Calculated properties

Formula; Space group; Functional; Formation energy [eV per atom]
triclinic Al(N3)Cl2; No. 2; r2SCAN+rVV10; -0.74
Hf3W2ReGe3; Amm2; r2SCAN; -0.41